Simulation summary

Compound; Space group; System; Method; Remark; Result
amorphous Ga-Zn oxide (Ga:Zn = 2:1); -; "O atom (bonded to 2 Ga and 1 Zn; 2.83 Å from the defect) at an O vacancy holding one H (charge -1; as H on metal; the missing O was bonded to 2 Ga and 1 Zn; nearest metals Ga at 1.4 Å, Zn at 1.5 Å, Ga at 2.1 Å, Zn at 3.1 Å and Ga at 3.3 Å)"; LAK on r2SCAN geometries; "such values missed their lab check; a learned potential made the glass; metals trap two of the electrons, and in HSE06 such forms are almost never as stable as charge +1"; C_Q(¹⁷O) 4.75 MHz
amorphous In-Zn oxide (In:Zn = 1:3); -; "Zn atom (bonded to 4 O; to 5 O without the defect; 3.18 Å from the defect) at interstitial H (charge -1; as H on metal; nearest metals Zn at 1.6 Å, Zn at 1.9 Å, In at 2.7 Å, Zn at 2.9 Å and Zn at 2.9 Å)"; r²SCAN; "such values missed their lab check; a learned potential made the glass; usually not the lowest form at this charge; includes a lasting rearrangement of the glass"; "QCC C_Q for Zn-67 17.9 MHz; quadrupolar asymmetry parameter ηQ 0.31"
the aqueous cleavage of the Si-H bond of SiH(GeH3)F-H (a cluster model of SiGe) by OH⁻; -; 3 further explicit waters, etchant at 1 mol/L, associative path; LC-ωPBE-D3(BJ)/SMD//B3LYP-D4; "this method missed its lab check; no saddle was found, so a constrained structure stands in for it; in ωB97M-V/SMD it lies below a neighboring minimum, so is no barrier from that side"; Gibbs free energy of the first transition state (Si-O bond formation and H transfer) relative to the separated reactants at 25 °C 31.9 kJ mol⁻¹
Al₈Mo₃; C2/m, #12; Mo excess of 0.2 at.%, monoclinic cell setting with β = 101°; r2SCAN + dilute-defect thermodynamics; "this method missed its lab check on diffusion in compounds; a lower path may exist; uses lower magnetic states in which it wasn't relaxed"; "effective Arrhenius activation energy at 300 °C for vacancy-mechanism diffusion along [010] via V_Mo, vacancy formation included 7.05 eV; Q_eff ∥ b (300 °C, Al antisite-vacancy pair, formation + migration) 11.03 eV; Q_eff for b-axis diffusion via divacancies at 300 °C, E_f + Em 7.25 eV"
Al substituting for Si at the (112)[1-10] symmetric tilt grain boundary in C11b MoSi2; -; one solute atom per 0.82 nm²; r²SCAN; not checked against measurements; "solute-induced change in the work of separation per solute atom in the Rice-Wang model, lowest-energy site on either fracture surface (negative = embrittling) 0.28 eV; change in work of separation per unit area (solute at its most stable site on either fracture surface) 0.05 J/m2; solute segregation energy to the free surface of MoSi₂, substitutional bulk reference, most favourable site on either fracture surface (negative favours segregation) 0.17 eV"
polar orthorhombic ZrO₂ (space group 29) with cation-site Yb at 6.25% and compensating O vacancies on 1.56% of the O sublattice; -; all stresses relaxed to zero, one SQS model Zr₃₀Yb₂O₆₃, homogeneous (not domain-wall) switching with polar and spacer layers swapped; r²SCAN; not checked against measurements; "polarization switching barrier 32.9 meV per formula unit; end-point energy difference of the switching path (final minus initial) at fixed dopant arrangement 13.9 meV per formula unit; c-axis spontaneous polarization, half the polarization change on switching 46.3 μC/cm2"
α-AlF₃ (112̄0); -; ligand transfer F* + TiCl4 → Cl* + TiFCl3, which hands Cl to a top Al atom (originally bonded to 5 F), simulation cell with a 1.39 nm² cross-section parallel to the surface; transition-state theory on HSE06-D3(BJ)//r2SCAN+rVV10; "r2SCAN+rVV10 missed its lab check on barriers; a higher saddle may lie on the way; a ligand has nearly transferred in the adsorbed state; a lower path may exist; the products lie above the transition state"; "log10 of the rate coefficient in s⁻¹ for crossing the activation barrier from the adsorbed state, 150 °C 6.1; log10 of the rate coefficient in s⁻¹ for crossing the activation barrier from the adsorbed state, 250 °C 7.2; log10 of the rate coefficient in s⁻¹ for crossing the activation barrier from the adsorbed state, 350 °C 7.9"
pristine tungsten (110) substrate; -; Cl atom (bonded to 3 W of the surface) of reacted AlMe2Cl (split into C2H6Al (on W) and Cl (on W)), 0.88 nm⁻² coverage; PBEsol ΔSCF on r2SCAN+rVV10 geometries; "its lab check passed, but had no case like this; other products may be lower"; Cl 2p3/2 core-level binding energy (CLBE, Fermi-level reference, aligned to one measured peak) 199.73 eV
reaction AlH2(iPr-amd)* → AlH2* + iPr-amd* on Al/Co-terminated CoAl(110); -; iPr-amd: N,N'-diisopropylacetamidinate; optB88-vdW//rev-vdW-DF2; "the same calculation in rev-vdW-DF2 missed its lab check; only an estimate, as no saddle converged; further bonds break past the saddle"; "ETS − EIS, with the adsorbed reactant as initial state 3.49 eV; transition-state energy referenced to the vapor-phase reactant -0.37 eV"
Nb_5 supported on single-layer h-BN; -; energetically best mounded or standing shape; r2SCAN+rVV10; -; "minimum Nb-Nb interatomic distance in the cluster 2.20 Å; shortest distance to a surface N atom 2.30 Å; net Bader charge of the cluster 0.91 e; net spin magnetisation of the cluster by Hirshfeld partitioning 0.8 μB; adhesion energy of the cluster to the support, without cluster relaxation energy (positive = attractive) 2.47 eV"
dried non-crystalline SiO₂ with strained, surface-exposed Si and free OH at an areal density of 1.4 nm⁻²; -; "Br atom (bonded to Hf; one of 4 alike) of intact adsorbed HfBr4, 0.69 nm⁻² coverage"; r2SCAN ΔSCF on r2SCAN+rVV10 geometries; "its lab check passed, but had no case like this; one small patch, and a learned potential made the glass; the surface is metastable, as it has a lower form; at best metastable, as a reacted form is lower"; Br 3d5/2 core-electron binding energy (CEBE) from the adsorbate-free substrate's vacuum level on a scale anchored to one measured line 75.12 eV
Nb3Al; Pm-3n; interstitial O; r2SCAN + defect scattering theory; "not checked against measurements; the lattice has imaginary phonons in one or more functionals; may not be converged with the cell's size; may depend on the cell's size"; specific residual resistivity (dilute limit) 55.2 μΩ cm per at.%
reaction H₃PO₄ + GeF(OH)₂(OSiH₃) → P(O)(OH)₂(OGeF(OH)₂) + SiH₃(OH) in aqueous solution; -; un-ionized molecules at 1 M in pure water, without explicit solvation; LC-ωPBE-D3(BJ)/SMD//B3LYP-D4; checked against only a few measurements; Gibbs free energy of reaction at 25 °C 8.5 kJ mol⁻¹
amorphous InGaZnO4 of low density (5.53 g/cm³); -; "O atom (bonded to 4 In; 3.24 Å from the defect) at an O vacancy holding one H (charge +1; as H on metal; the missing O was bonded to 2 In and 1 Zn; nearest metals In at 1.9 Å, In at 2.0 Å, In at 3.2 Å, Zn at 3.4 Å and In at 3.4 Å)"; HSE06 on r2SCAN geometries; "such values missed their lab check; a learned potential made the glass; includes a lasting rearrangement of the glass"; C_Q(¹⁷O) 2.21 MHz
amorphous HfO₂ with 6.7 OH/nm²; -; "HfI4 adsorbed on a full inhibitor layer of bis(dimethylamino)dimethylsilane (bound by SiMe2(NMe2)2 + H* → SiC4H12N* + C2H7N; 1.7 per nm²), cell footprint 1.19 nm²"; transition-state theory on ωB97M-V//r2SCAN+rVV10; "not checked against measurements; one patch of a glass that a learned potential made; with estimated vibrations"; "Arrhenius desorption activation energy of the intact molecule at 250 °C 0.63 eV; 150 °C rate constant for desorption as the intact molecule, as log10(k/s⁻¹) 10.2; 250 °C rate constant for desorption as the intact molecule, as log10(k/s⁻¹) 11.7; 350 °C rate constant for desorption as the intact molecule, as log10(k/s⁻¹) 12.7"
porous carbon-doped oxide (SiCOH) with a methyl-to-silicon ratio of 2:3 (Si₂₇C₁₈O₄₅H₅₄ supercell); -; one H2O molecule, at the bottleneck of one simulation cell, centered 2.07 Å from the nearest atom of the unperturbed glass, shortest guest–host contact H···O 1.98 Å; rev-vdW-DF2 on r2SCAN+rVV10 geometries; "the same calculation in r2SCAN+rVV10 missed its lab check on average over such films; the glass is a bond-switching model"; "activation energy for permeation, from the gas phase to the top of the easiest path through the glass -0.27 eV; migration barrier from the lowest-energy site to the highest saddle point on the most favorable path through the glass 0.16 eV"
Al–Br bond cleavage in Al(N(CH₃)₂)2Br* to give Al(N(CH₃)₂)2* and Br* on the Al-terminated (110) surface of Al₃Ti; -; -; RPBE//rev-vdW-DF2; this method puts whole depositions too far uphill; reaction energy E_rxn, non-interacting separate adsorbates 0.04 eV
Ti₂PbC MAX phase; -; -; r²SCAN; not checked against measurements; "square of the intraband plasma energy along the a axis 26.6 eV²; square of the intraband plasma energy along the c axis 7.16 eV²"
O-vacancy defect in an a-In-Ga-O film composition of In:Ga = 2:1 (atomic); -; realization no. 7 of the 180-atom cell; HSE06 (relaxed in HSE06) + transition-state theory with r2SCAN prefactors; "a learned potential made the glass; not checked against measurements; corrected for the glass's own relaxation"; "log10 of the defect diffusion coefficient in cm²/s for charge state +2 at 100 °C -18.7; log10 of the defect diffusion coefficient in cm²/s for charge state +2 at 200 °C -15.1; log10 of the defect diffusion coefficient in cm²/s for charge state +2 at 300 °C -12.7; log10 of the defect diffusion coefficient in cm²/s for charge state +2 at 400 °C -11.0"
slab model of the orthorhombic Pca21 Hf₀.₅Zr₀.₅O₂ (001) surface (free-standing, 6 cation layers); -; polar axis c, Hf and Zr in alternate planes, 1×2 cell, with 2 × (OH⁻ added on the positive face and H⁺ added on the negative face), doped with 1 Si for Hf per 53 Å² cell, dopants in the outermost cation layer at the polarization's negative face; one-shot HSE06 on r2SCAN+rVV10 orbitals and geometries; "the same calculation in r2SCAN+rVV10 missed its lab check; includes a lasting rearrangement of the host; the doped film is only metastable with the dopants in the middle"; seg. energy vs. mid-slab position (negative = favourable) -2.224 eV per Si
SiO₂ on InGaZnO₄ (both amorphous); -; "Ga atom (bonded to 5 O at 1.83 to 2.17 Å; 6.5 Å into the amorphous InGaZnO4 from the interface) in a stack"; r2SCAN ΔSCF on HSE06 geometries; "atoms' shifts narrowly missed their lab check; one small model of the interface"; gallium 2p binding energy minus its average over the interior of the amorphous InGaZnO₄ layer -0.21 eV
thermal ALD of TaSi2 on Si-terminated TaSi2(10-12) from Ta(CH3O)5, then SiHCl3, then H2; -; doses: 10 Pa for 2 s then 100 Pa for 10 s then 100 Pa for 10 s, with 5 s purges; a mean-field microkinetic model on rev-vdW-DF2 (worse than guessing on published processes); "this model missed its lab check; growth from the precursor alone may be false; the model has no sink for the precursor's carbon, so any that stays limits growth; saturation is unsure, as dense layers rebuild the surface; etching, with solid TaC favoured; that may be false, as this functional puts deposition too far uphill"; "net Si gain per ALD cycle at a substrate temperature of 400 °C -3.2 atoms/nm²; net Ta gain per ALD cycle at a substrate temperature of 400 °C -1.6 atoms/nm²"
gaseous Ti(OMe)3(SMe); -; name: (methanethiolato)trimethoxotitanium; binary-encounter-Bethe (BEB) theory on Hartree-Fock orbitals with an ωB97M-V threshold; "not checked against measurements; Hartree-Fock's electronic state may differ from DFT's"; "peak electron-impact TICS 22.3 Å²; electron energy at the ionization cross section maximum 80 eV"
reaction [Pt(H₂O)₄]²⁺ + C₃H₂O₄²⁻ ⇌ [Pt(C₃H₂O₄)(H₂O)₂] + 2 H₂O in aqueous solution; -; ligand, in any protonation state: malonate; ωB97M-V/SMD//B3LYP-D4 with 12 explicit outer waters; "this method missed its lab check; the method's mean absolute error on like measurements is 1.8 log units"; "log stability constant (log₁₀ K) at 25 °C 9.9; ΔrG° at 25 °C -56.3 kJ mol⁻¹"
c-elemental silicon; -; Coᵢ, spin-polarized, total moment 2 μB at charge state +1 and 1 μB at charge state 0; r²SCAN; "the spin is unsure; such values missed their lab check"; "PL FWHM (0 K, electron capture, initial charge +1) 0.08 eV; photoluminescence linewidth at 0 K for recombination of a valence-band hole with the defect in charge state 0 0.08 eV"
Ir5 cluster adsorbed on monolayer MoSe₂; -; no chemical reaction with the support; GGA-PBEsol; the same calculation in r2SCAN+rVV10 missed its lab check; energy of the heaped or upright form less the flat-lying form -1.62 eV
MoF₆ adsorbate on a bare β-Mo₂N(001) slab; -; intact molecule, surface coverage 0.69 nm^-2; r2SCAN+rVV10; "partly dissociated, with a bond stretched by over 18%; the surface is metastable, as it has a lower form"; "net QTAIM charge of the adsorbate -1.60 e; change in work function on adsorption (ΔΦ) 1.25 eV"
the gas-phase oxidative addition RhCl3 + SiH4 → RhH(SiH3)Cl3; -; -; ωB97X-D3(BJ); a ground state's spin is unsure; net charge on the Rh atom in reactant 1 by Hirshfeld partitioning 0.47 e
SiHN(C(CH₃)(NCH₃))(CH₃)* + H* formation from SiH₂N(C(CH₃)(NCH₃))(CH₃)* on a (101̄5)-oriented Ru surface; -; -; RPBE//rev-vdW-DF2; not checked against measurements; reaction energy E_rxn, non-interacting separate adsorbates -0.57 eV
the gas-phase dissociative electron attachment e⁻ + WF5(NEtMe) → WF5⁻ + NEtMe; -; -; B2GP-PLYP-D3(BJ)//ωB97X-D3(BJ); not checked against measurements; thermochemical onset at 0 K 1.07 eV
amorphous In-Ga-Zn oxide (In:Ga:Zn = 1:3:2); -; "Zn atom (bonded to 4 O; 3.66 Å from the defect) at an O vacancy (charge 0; the missing O was bonded to 2 In, 1 Ga and 1 Zn; nearest metals In at 1.8 Å, In at 1.9 Å, Ga at 2.2 Å, Zn at 2.5 Å and Ga at 3.6 Å)"; r²SCAN; "not checked against measurements; a learned potential made the glass; with the core hole its sign may differ"; "ΔEB(Zn 1s, initial state) with respect to the pristine-film Zn average -0.10 eV; initial-state zinc 1s core-electron binding energy minus that of the same atom without the defect -0.05 eV"
one added water molecule (whole or as two hydroxyls) in amorphous Ga-Zn oxide (Ga:Zn = 1:2); -; at a site beside a void where it rests at charge 0 as two hydroxyls, with O bonded to Ga at 1.92 Å, Zn at 2.13 Å, Zn at 2.16 Å, and O bonded to Ga at 1.86 Å, Zn at 2.16 Å, Fermi level at the conduction band minimum, against water vapour; HSE06 (relaxed in HSE06); "a learned potential made the glass; not checked against measurements, and a related check on crystals missed; without dispersion; one site in one model"; energy required to form the defect in charge state 0 -0.80 eV